Simulation summary

* BaNdFe$_2$O$_5$ [Pmma]: r²SCAN+U m$_e$* along c 0.69 m_0, electron effective mass along [100] 1.2 m_0, electron effective mass along [010] 1.9 m_0
* NiPd2Zn5 [I4/mmm]: DFT (r2SCAN) nearest-neighbour bond length d(Ni–Zn) 2.55 Å, nearest-neighbour spacing d(Zn–Zn) 2.55 Å, nearest-neighbour bond length d(Pd–Zn) 2.62 Å
* C$_{20}$H$_6$F$_8$N$_6$O$_6$ [P$\bar{1}$]: r²SCAN+rVV10 average Bader volume of C 7.2 Å³, average Bader volume of H 6.0 Å³, average Bader volume of O 13.6 Å³, average Bader volume of N 15.6 Å³, average Bader volume of F 15.1 Å³
* Ce$_3$Ni$_{13}$B$_2$ [P6/mmm]: DFT (r2SCAN) unscreened plasma frequency 2.39 eV, Fermi velocity v$_F$ (rms) 1.84 ×10⁵ m/s, ρ$_{0λ}$ product 17.8 ×10⁻¹⁶ Ω m², lowest free-carrier plasma energy 1.95 eV, maximum plasma frequency 3.09 eV, ρλ product along the best axis 11.2 ×10⁻¹⁶ Ω m²
* Ti2Ni9Zn [P4/mmm]: DFT (r2SCAN) 400–700 nm absorption cross section per volume of a sphere in water in the small-particle limit 9.2 μm²/μm³, 700–1350 nm absorption cross section per volume of a sphere in water in the small-particle limit 2.0 μm²/μm³
* HfTaMn [Imma]: DFT (r2SCAN) orbital-resolved DOS at E$_F$ for Hf 5d (eV⁻¹ per Hf atom) 0.61, orbital-resolved DOS at E$_F$ for Ta 5d (eV⁻¹ per Ta atom) 0.54, orbital-resolved DOS at E$_F$ for Mn 3d (eV⁻¹ per Mn atom) 0.84
* Y3MgRhPt2Zn2 [Amm2]: DFT (r2SCAN) ρλ along the worst axis 28.5 ×10⁻¹⁶ Ω m²
* h-lithium manganese borate: r²SCAN+U effective mass of electrons in the (001) plane 0.65 m_0, m$_e$* along c 0.38 m_0